DFT results

Calculations on W_4/SiO2(101) (α-cristobalite, 4.9 NH2 nm⁻²) (no reaction with the surface) with rev-vdW-DF2 (remark: the same calculation in r2SCAN+rVV10 missed its lab check; may include a change of the surface itself; rests on an intact structure that is metastable against reacting with the surface; the surface is metastable, as it has a lower form; the flat form isn't level) yield an energy of the heaped or upright form less the flat-lying form of 0.32 eV.

Calculations on the aqueous cleavage of the Si-N bond of Si(NH2)(OH)2-NHSiH3 (a cluster model of silicon nitride) by OH⁻ (3 further explicit waters, etchant at 1 mol/L, associative path) with DLPNO-CCSD(T)/CBS//B3LYP-D4 plus ωB97M-V/SMD solvation (remark: this method missed its lab check; the change with temperature is unreliable; probably overstates the barrier, as another protonated group would leave first; ωB97M-V's Si-N barriers are far below those from measured etch rates) yield a log10 of the pseudo-first-order Eyring rate constant per bond in s⁻¹ at 80 °C and 1 mol/L etchant of 4.0.

With B3LYP-D4/C-PCM with no outer waters, we obtain for [Zr(NH3)(OH)2(H2O)5]2+ in water (eight-coordinate dodecahedral, singlet spin state) a maximum harmonic frequency ω_max of 3826 cm⁻¹.

Calculations on an O atom (bonded to 1 In and 3 Zn; 2.88 Å from the defect) at an O vacancy holding one H (charge +1; as H on metal; the missing O was bonded to 3 Ga; nearest metals Ga at 1.6 Å, Ga at 2.1 Å, Ga at 2.7 Å, Ga at 2.8 Å and In at 3.3 Å) in amorphous InGaZnO4 (cooled at 3 K/ps) with DFT (r2SCAN) (remark: not checked against measurements; a learned potential made the glass; includes a lasting rearrangement of the glass; without the cell's charged background, about 0.2 eV higher per unit of positive charge; with the core hole its sign may differ) yield an O 1s binding energy shift in the initial-state approximation, relative to the O mean in the pristine film of -0.09 eV and an initial-state O 1s core-level binding energy shift relative to the same atom in the defect-free structure of -0.35 eV.

With PBEsol + defect scattering theory, we obtain for an Al vacancy defect in Al3Pd2 (#164) (Al sublattice, 2d sites) (remark: not checked against measurements) an orientationally averaged specific residual resistivity (dilute limit) of 14.1 μΩ cm per at.%.

With r²SCAN ΔSCF, we obtain for In on Si's site next to a vacancy of Si in diamond cubic Si (Fd-3m) (charge +1, atom: In with 6 Si at 2.88 Å, part of the defect) (remark: such values missed their lab check, which had only other elements; one k-point can split like atoms by about 0.3 eV; less sure, as charge may have moved towards the hole) an In 3d BE shift referenced to the indium-on-silicon defect with charge -1 of 1.37 eV and a core-hole screening contribution to the In 3d binding-energy shift with respect to substitutional In_Si with charge -1 of -0.07 eV.

Calculations on an isolated system of one neutral sulfur atom and one neutral tantalum atom (lowest electronic state found, relative to the separated-atom limit) with scalar-relativistic MP2 (remark: not checked against measurements) yield an interatomic potential at 0.45 Å of 2249.7 eV, an interatomic potential at 0.5 Å of 1610.8 eV, an interatomic potential at 0.6 Å of 875.5 eV, an interatomic potential at 0.7 Å of 514.6 eV and an interatomic potential at 0.8 Å of 316.3 eV.

With ωB97X-D3(BJ), we obtain for gaseous Ru(cymene)(chd) (chd: 1,3-cyclohexadiene, cymene: p-cymene) an electric dipole moment of 2.34 D.

With DFT (PBEsol), we obtain for interstitial Zr in HfO2 (Pca21) (in the lowest form on its migration path) (remark: depends on the cell's size; a rival form or path lies close; not checked against measurements) a P_min (q = +4, EF at VBM), lowest principal value of the elastic dipole tensor Pij (P > 0 for expansion) of 26.5 eV, an elastic dipole tensor, middle principal component, q = +4, EF at VBM, positive if the defect expands the lattice of 31.4 eV and an elastic dipole tensor, max. principal value (q = +4, EF at VBM, > 0 for expansion) of 41.8 eV.

With TASK on r²SCAN geometries, we obtain for H-doped β-Ga2O3 (C2/m, 2.78% of O sites substituted, 1.6×10²¹ cm⁻³) (ordered array of neutral impurities, 3 nearest-neighbor Ga of which 1 tetrahedral, pure host's r2SCAN lattice, local symmetry Cs, spin-orbit coupling neglected) (remark: not checked against measurements; another form is close in energy, and other methods may prefer it; the mass is rough, as the band is strongly mixed) a zone-folding-corrected Fermi velocity ratio vF(doped)/vF(undoped band) of 0.75.

With DFT (r2SCAN), we obtain for an O atom (bonded to 2 In and 2 Ga; 3.84 Å from the defect) at interstitial H (charge -1; as a hydroxyl; nearest metals Ga at 2.4 Å, Ga at 2.7 Å, In at 2.7 Å, Ga at 2.9 Å and Ga at 3.6 Å) in a-InGaO (In:Ga = 1:5) (remark: not checked against measurements; a learned potential made the glass; metals trap two of the electrons, and in HSE06 such forms are almost never as stable as charge +1; includes a lasting rearrangement of the glass; without the cell's charged background, about 0.2 eV higher per unit of positive charge; with the core hole its sign may differ) an O 1s binding energy shift in the initial-state approximation, relative to the O mean in the pristine film of -0.09 eV and an initial-state O 1s core-level binding energy shift relative to the same atom in the defect-free structure of -0.11 eV.

Calculations on the PtOCl + Cl channel of gas-phase PtOCl2 dissociation with B2GP-PLYP-D3(BJ)//ωB97X-D3(BJ) (remark: not checked against measurements; a ground state's spin is unsure) yield a BDE at 0 K of 2.19 eV.